| formula | case | functional | remark | abs(ΔE) between the two domains [eV] |
|---|---|---|---|---|
| La_Al at the 180° (10-10) domain wall in wurtzite AlN | zigzag inversion domain boundary (IDB*), charge state q = 0, one defect per 185 Å² of wall | r²SCAN+rVV10 | not checked against measurements | 0.000 |